When Li3MgHf12N16 (Amm2) is calculated with r2SCAN, the E_form is -1.82 eV/atom. We ran r²SCAN+rVV10 on the (311) face of SO2Cl2 (sulfuryl dichloride) (Fdd2) and found that its surface formation energy is 0.13 J/m^2. We ran ensemble Monte Carlo (on r²SCAN's valleys corrected by HSE06, with an input set by hand) on chalcopyrite In0.5Ga0.5P (bands: hse06, direction: fastest, kelvin: 300, field: 100, length: 50, height: 0.17) (remark: with an input chosen by hand) and found that its electron mobility parallel to the electric field (Monte Carlo) is 3300 cm² V⁻¹ s⁻¹. When Pd12P2H5 (P4mm) (temperature: 300) is calculated with PET-MAD, anharmonic (SCPH), on a structure that the potential relaxed and DFT didn't, the static ω_min in the supercell (SCPH, ML potential, T = 300 K) is 12 cm-1, the static frequency of the softest cell-doubling mode at 300 K (SCPH, machine-learned potential) is 12 cm-1, the degree of anharmonicity at 300 K with zero-point vibrations included (SCPH, ML potential) is 0.55, the MLIP-based SCPH lattice vibrational free energy at 300 K is -1.0 meV/atom, the temperature above which the structure is dynamically stable by SCPH with a machine-learning interatomic potential is 0.0 K and the MLIP-based SCPH anharmonicity σ at T = 300 K excluding zero-point fluctuations is 0.43. We ran Boltzmann equation in r²SCAN on ordered Cd0.5Zn0.5Sb0.5As0.5 (P21/c) and found that its relative coherence contribution to the lattice thermal conductivity at 300 K (BTE, r2SCAN) is 13.81 %, its ratio of κL in the most conductive direction to that in the least conductive at 300 K (Boltzmann transport, r²SCAN) is 1.55, its lowest directional κL at 300 K (r2SCAN, phonon BTE) is 0.94 W/(m K), its average frequency-normalised phonon linewidth at 300 K (Boltzmann transport, r2SCAN) is 4.88 % and its average lattice thermal conductivity at 300 K from the Boltzmann transport equation with r2SCAN is 1.23 W/(m K). We ran Boltzmann equation in the hybrid HSE06 on AgVTeO6 (Cc) (temperature: 300) and found that its average lattice thermal conductivity at 300 K (HSE06) is 1.37 W/(m K), its HSE06 Boltzmann-transport lattice thermal conductivity κl along the poorest-conducting direction at 300 K is 1.21 W/(m K), its ratio of κL along the most conductive direction to that along the least conductive at 300 K (Boltzmann transport, HSE06) is 1.22, its mean relative phonon linewidth at 300 K (HSE06) is 3.9 % and its HSE06 BTE fraction of phonon thermal conductivity arising from intermode tunneling at 300 K is 51.03 %. When monoclinic Dy2O3 (C2/m) is calculated with the Bethe-Salpeter equation (on r²SCAN's bands, from G0W0's gap) (remark: 4f levels left out), the calculated energy of the lowest optically active exciton (with Eg from G0W0) is 5.98 eV. When Mg2CdAs2 (Fdd2) is calculated with DD-r²SCANH with spin-orbit coupling, the offset of the lowest direct gap above the band gap computed with DD-r²SCANH is 0.00 eV. When Ag2HgP8 (P21/c) (temperature: 300, bands: hse06, carriers: holes, doping: 19) is calculated with r²SCAN's bands fitted to HSE06's (with spin-orbit coupling), the Eg used (HSE06+SOC) is 1.35 eV. When HfTe2O8 (P21) is calculated with r²SCAN+rVV10, the crystallographic density Dx is 7.26 g/cm^3, the E_compound − E_competing phases is 43 meV/atom and the cohesive energy (E_coh) is 4.89 eV/atom. When La6Mg23Bi (Fm-3m) is calculated with r²SCAN, quasi-harmonic to first order, the r²SCAN orientation-averaged coefficient of linear thermal expansion at 300 K is 16.5 ×10⁻⁶ K⁻¹, the r²SCAN mean coefficient of linear thermal expansion (CLTE) between 300 and 1000 K is 17.3 ×10⁻⁶ K⁻¹, the r2SCAN-calculated mean Grüneisen constant at 300 K is 1.28 and the thermal pressure coefficient αK_T at 300 K calculated with r²SCAN is 1.90 MPa/K. When the (100) surface of Sn23O44 (P2/m) is calculated with r2SCAN, the ionization potential (IP) is 5.50 eV. When SrPbCu4O4 (P-1) is calculated with r²SCAN+U, the crystallographic density Dx is 6.75 g/cm^3 and the E_compound − E_competing phases is 23 meV/atom. We ran HSE06 on RaSrGe (Pnma) (temperature: 300) and found that its 4ph share of the total scattering rate of heat-carrying phonons at 300 K (HSE06 phonon BTE) is 14.1 % and its cutoff MFP giving half of the total lattice thermal conductivity at 300 K by the BTE with the HSE06 hybrid functional is 13.4 nm. When Ga2GeSe(101) (I-42d) is calculated with r²SCAN+rVV10 (remark: may be polar), the surface formation energy is 0.91 J/m^2. When Y2SnO2S2 (R-3m) is calculated with r2SCAN, the shear modulus of elasticity is 53 GPa and the Young's modulus of elasticity is 136 GPa. We ran r²SCAN+rVV10 on YIn2S4 (Imma) and found that its shear modulus of elasticity is 11 GPa and its Young's modulus of elasticity is 32 GPa. When CaV4O11 (C2/m) is calculated with DD-r²SCANH, the calculated energy band gap is 4.94 eV. When NaCa4AlAs4 (Cm) is calculated with HSE06, the calculated energy band gap is 1.58 eV. When Tl3NbSe4 (I-43m) is calculated with G₀W₀@r²SCAN, the G0W0 electron effective mass along the lightest direction is 1.59 m_e and the largest principal electron effective mass (G₀W₀) is 1.59 m_e. When YIrGe (Pnma) is calculated with r²SCAN, with independent particles, the extinction coefficient k of the film at 193 nm is 1.99, the film refractive index at 193 nm is 2.04 and the thickness needed to block 193 nm light to OD 3 is 53 nm. When LiTlCuInTe4 (I-4) (temperature: 300) is calculated with Boltzmann equation in PET-MAD, on a structure that the potential relaxed and DFT didn't, the coherence (tunnelling) conductivity normalised to total κL at 300 K (BTE, MLIP force constants) is 1.13 %, the relative contribution of four-phonon processes to the scattering of heat-carrying modes at 300 K, from the Boltzmann transport equation with a machine-learned potential is 19.2 %, the Λ50 at 300 K (phonon BTE, MLIP) is 123.6 nm, the lattice contribution to the a-axis thermal conductivity at 300 K (MLFF + BTE) is 4.02 W/(m K), the phononic thermal conductivity κph parallel to the crystallographic b axis at 300 K from the BTE with a machine learning potential (MLP) is 4.02 W/(m K) and the MLIP-based BTE lattice thermal conductivity along c at 300 K is 3.75 W/(m K). When ZrMo2O8 (zirconium(IV) molybdate) (C2/m) is calculated with G0W0 with the Bethe-Salpeter equation (from r²SCAN) (remark: estimated for the indirect exciton, with the direct one at 3.98 eV), the calculated Eg^opt (G0W0+BSE) is 3.81 eV. When MgGa2As2 (R-3m) is calculated with r2SCAN, the net magnetic moment μ is 0.00 Bohr magnetons per atom.